First-principles data

| formula | symmetry | case | method | electronic DOS in a window of about ±0.2 eV centered on the Fermi energy [states/eV per atom] |
|---|---|---|---|---|
| Al₃AgLa₃Ge₂ | P6̄2m | (101̄0) facet, film 6.3 angstroms in thickness | HSE06 hybrid DFT | 0.259 |